Compound	Case	Functional	Remark	Vibrational frequency in the harmonic approximation [cm⁻¹]
α-cristobalite SiO2(101) with 4.9 single silanols per nm²	band of the O-H stretch of OH bonded to Si (one mode per cell) at the reacting site after the step O-HfI3* + NH3 → O-HfI2(NH2)* + HI (earlier: HfI4 binds at O-H and loses I as HI), 1.6 nm² cell	PBEsol	such values missed their lab check in r2SCAN+rVV10; another conformer than in r2SCAN+rVV10; the product may have lower forms	3640